DFT results

At the optPBE-vdW level, In2SnO (space group P63/mmc) shows a theoretical band gap of 0.00 eV.
At the PBEsol+SOC level, trigonal GaAl4BSb6 (space group P3m1, #156) shows a theoretical band gap of 0.00 eV.